Calculated properties

compound, system, functional, result
antipolar orthorhombic (Pbca) Hf0.5Zr0.5O2 with Ga on 12.5% of the cation sites and compensating vacancies on 3.12% of the O sites, "clamped to the polar phase's (111) plane at 0% biaxial strain, in its own lowest orientation, one quasi-random Hf14Zr14Ga4O62 cell", r2SCAN+rVV10, mean Bader charge of Ga 2.01 e; mean Bader charge of Hf 2.72 e; mean Bader charge of Zr 2.69 e; mean Bader charge of O -1.35 e
wurtzite GaN with Be on 4.17% of the cation sites and Ge on 4.17% of the cation sites, "stress-free, one quasi-random Ga44Be2Ge2N48 cell", r2SCAN+rVV10, mean Bader charge of Ga 1.67 e; mean Bader charge of Be 1.73 e; mean Bader charge of Ge 2.07 e; mean Bader charge of N -1.69 e
"zinc-blende-type GaN alloyed with Zn and Mo at cation fractions of 25% and 8.33%, respectively", "0 GPa, Ga₃₂Zn₁₂Mo₄N₄₈ quasirandom supercell, single configuration", r2SCAN+rVV10, mean Bader charge of Ga 1.65 e; mean Bader charge of Zn 1.11 e; mean Bader charge of Mo 2.25 e; mean Bader charge of N -1.56 e
rocksalt-structured GaN with 8.33% of its cation sites taken by Ca and 4.17% by Nb, "0 GPa, Ga₄₂Ca₄Nb₂N₄₈ quasirandom supercell, single configuration", r2SCAN+rVV10, mean Bader charge of Ga 1.72 e; mean Bader charge of Nb 2.49 e; mean Bader charge of Ca 1.43 e; mean Bader charge of N -1.72 e